Simulation summary

Mo2IrRh intermetallic [P4/mmm, tetragonal] was studied in r²SCAN, where its formation energy equals -0.3 eV/atom.
InGa2As3 (indium gallium arsenide) [P6_3mc, hexagonal] was studied in PET-OMAD-S (machine-learned potential), where its formation energy equals -0.2 eV/atom.
TaRuIrCo intermetallic [Pmmm, orthorhombic] was studied in r²SCAN, where its formation energy equals -0.4 eV/atom.
Hf3SiC [Cmcm, orthorhombic] was studied in r²SCAN+rVV10, where its formation energy equals -0.9 eV/atom.
Within HSE06, VNi6In intermetallic [P4/mmm, tetragonal] (remark: doubtful: it includes the strain energy of another functional's geometry) is found to have a formation energy of -0.1 eV/atom.
Within GGA-PBEsol, LaCoNiB2 (lanthanum cobalt nickel boride) [I-4m2, tetragonal] is found to have a formation energy of -0.5 eV/atom.
Within r²SCAN, Zr2InS4 (zirconium indium sulfide) [P2/m, monoclinic] is found to have a formation energy of -1.5 eV/atom.
Within HSE06, TaCuAl intermetallic [P-62m, hexagonal] (remark: doubtful: it includes the strain energy of another functional's geometry) is found to have a formation energy of -0.1 eV/atom.